Crystal; Space group; System; Theory; Remark; Result
hexagonal LaScO₃; P6̄m2, hexagonal; (112̄0)-oriented surface, 14.8-Å-thick slab; HSE06; -; "mean distance to the closest neighbouring atom 2.148 Å; slab thickness d between the centres of the outermost atoms 14.53 Å; closest atom–atom distance 1.892 Å"
orthorhombic Hf₂WIrO₈; Cmm2, orthorhombic; (100)-oriented surface, 10.2-Å-thick slab; r²SCAN; -; N(E) within ~0.2 eV of EF 0.392 states/eV per atom
tetragonal Cs₂NbSeCl₅; I4mm, tetragonal; (100)-oriented surface, 3.6-Å-thick slab; PBEsol; -; surface energy σ 0.11 J/m^2
orthorhombic Co₂Pt; Pnma, orthorhombic; (100)-oriented surface, 7.7-Å-thick slab; r²SCAN; -; surface energy σ 2.25 J/m^2
tetragonal SrSnS₂F; P4/nmm, tetragonal; neutral strontium vacancy defect, 40-atom cell, chemical potentials of the pure elements; r²SCAN+SOC; doubtful; formation energy 8.56 eV
monoclinic Mo₂Mn₂CrFe; C2/m, monoclinic; -; PET-OMat-S (machine-learned potential); -; atomic volume 12.5 Å^3/atom
tetragonal Ba₄Sr₈Mg₃In; I4mm, tetragonal; -; r²SCAN; -; formation energy from the elements -0.09 eV per atom
hexagonal Sc₃NiPtCu₃; P6̄2c, hexagonal; -; r²SCAN; -; "N(E) within ~0.4 eV of EF 0.674 states/eV per atom; alloy formation enthalpy from the P6̄2m parent compounds Sc₃Ni₂Cu₃ and Sc₃Pt₂Cu₃ 10.20 meV atom⁻¹"
monoclinic AcCN₂F; P2₁/m, monoclinic; antimony substituting for carbon, sublattice concentration 1/6; HSEsol; -; "theoretical largest energy gap near the Fermi level 1.543 eV; theoretical gap between the highest occupied and lowest unoccupied levels 1.543 eV; total spin moment per cell 1 μ_B; maximum spin magnetic moment on a single atom 0.284 μ_B"
rhombohedral CdGaSbTe; R3m, rhombohedral; (112̄0)-oriented surface, 4.4-Å-thick slab; HSE12s; -; VBM depth below vacuum 5.62 eV
trigonal Ca₂Pt₆Si₃; P31m, trigonal; neutral platinum vacancy defect (10-fold site), 33-atom cell, chemical potentials of the pure elements; PBEsol; -; formation energy 1.62 eV
1T-PtSe₂; -; gold substituting for platinum, sublattice concentration 1/9; LDA; -; N(E) within ~0.4 eV of EF 0.334 states/eV per atom
cubic HgPo; Fm3̄m, cubic; -; HISS; -; K0 54 GPa
monoclinic Co₆Ga₂Al₄ZnIn; C2/m, monoclinic; -; r²SCAN; -; "N(E) within ~0.4 eV of EF 0.433 states/eV per atom; spin polarisation in the vicinity of the Fermi level 16.36 %; maximum spin magnetic moment on a single atom 0.489 μ_B; alloy formation enthalpy from the C2/m parent compounds Co₃GaAl₂In and Co₃GaAl₂Zn 6.671 meV atom⁻¹"
Co4CuSe8; F-43m; (001) surface, 14.6 Å film; HSE06; doubtful: it includes the strain energy of another functional's geometry; surface energy σ 0.53 J/m^2
monoclinic Ta₅Mo₃; C2/m, monoclinic; -; PET-MAD-S 1.6 (machine-learned potential); -; minimum optical phonon frequency ω_min at the Γ point (imaginary modes negative) 84.21 1/cm
orthorhombic ordered Mg₀.₇₅Hg₀.₂₅Se; Pmn2₁, orthorhombic; silver substituting for mercury, sublattice concentration 1/4; r²SCAN; -; "theoretical largest energy gap near the Fermi level 1.918 eV; theoretical gap between the highest occupied and lowest unoccupied levels 0.000 eV"
tetragonal CaRhN; P4₂/mmc, tetragonal; -; HSE06; -; N(E) within ~0.4 eV of EF 0.252 states/eV per atom
orthorhombic MnCu₃O₄; Fmmm, orthorhombic; -; WC; -; "N(E) within ~0.4 eV of EF 0.483 states/eV per atom; spin polarisation in the vicinity of the Fermi level 13.73 %; maximum spin magnetic moment on a single atom 3.442 μ_B"
triclinic CuNb₂O₆; P1̄, triclinic; (100)-oriented surface, 14.6-Å-thick slab; HSE06; not the ground state; net magnetic moment μ 0.11 Bohr magnetons per atom
monoclinic LaCO; C2/m, monoclinic; (010)-oriented surface, 4.0-Å-thick slab; PBEsol; -; VBM depth below vacuum 4.94 eV
Hf8Sn; I4/mmm; (100) surface, 4.7 Å film; vdW-DF-C09; doubtful; N(E) within ~0.2 eV of EF 1.131 states/eV per atom
Ti4TaFe5; P4/mmm; -; PBEsol; -; elastic Debye temperature θD 460.6 K
hexagonal Mg₇Sb; P6̄m2, hexagonal; cadmium substituting for magnesium (site 2 of 3), sublattice concentration 1/42; optB88-vdW; doubtful: it includes the strain energy of another functional's geometry; substitution energy E_sub -0.28 eV